First-principles data

compound; space group; system; functional; remark; result
BiNaS2; R-3m; (0001)-plane biaxial strain: +1.6%, cell clamped out of plane; DFT-PBEsol; -; "hole conductivity effective mass (directional harmonic mean) 0.788 m_0; strain energy Es 3.991 meV per atom; mean in-plane stress (negative in compression) 1.792 GPa"
Cd3Hg3Be5ZnS12; P31m; -1.5% biaxial strain in the (0001) plane; DFT-PBE; -; "hole conductivity effective mass (directional harmonic mean) 0.390 m_0; strain energy Es 3.190 meV per atom; mean in-plane stress (negative in compression) -1.565 GPa"
HfZrSi2S8; I-4m2; -; DFT-r2SCAN; -; hole conductivity effective mass (directional harmonic mean) 0.983 m_0
SnGe3Se2Te2; Pm; -; DFT (LDA); doubtful: the gap is so narrow that the bands may be inverted; hole conductivity effective mass (directional harmonic mean) 0.258 m_0
YScInN3; P3m1; +3.6% shear strain between [11-20] and [0001]; DFT-PBEsol; doubtful; hole conductivity effective mass (directional harmonic mean) 0.507 m_0
ordered Sn0.5Ge0.5S0.25Se0.75; Pm; -; r²SCAN+rVV10; -; hole conductivity effective mass (directional harmonic mean) 0.432 m_0
GaIn2BP4; Pm; -; vdW-DF-cx; doubtful: the gap is so narrow that the bands may be inverted; hole conductivity effective mass (directional harmonic mean) 0.169 m_0
beta-NaS; P63/mmc; biaxial ε∥ = +1.5%, (11-20) plane; SCAN; doubtful; hole conductivity effective mass (directional harmonic mean) 1.033 m_0
ordered ZnSe0.5Te0.5; P3m1; -; WC; -; hole conductivity effective mass (directional harmonic mean) 0.161 m_0
ordered WS0.75Se1.25; P3m1; biaxial ε∥ = -1%, (0001) plane; r²SCAN+D3(BJ); -; "hole conductivity effective mass (directional harmonic mean) 0.872 m_0; strain energy Es 3.457 meV per atom; mean in-plane stress (negative in compression) -2.784 GPa"
Al4GaBN6; P3m1; -; DFT-PBE; -; hole conductivity effective mass (directional harmonic mean) 0.726 m_0
Cu2TaNbO6; R3; at 6 GPa; GLLB-SC; doubtful; hole conductivity effective mass (directional harmonic mean) 2.733 m_0